Computed values

| crystal | symmetry | case | functional | remark | E_seg at the site nearest the fault plane, negative for binding [eV] | segregation energy at the lowest-energy site near the fault (negative = bound) [eV] |
|---|---|---|---|---|---|---|
| Cu | Fm-3m | Li on Cu's site at the extrinsic stacking fault on (111) | RPBE on r2SCAN geometries | not checked against measurements | -0.006 | -0.012 |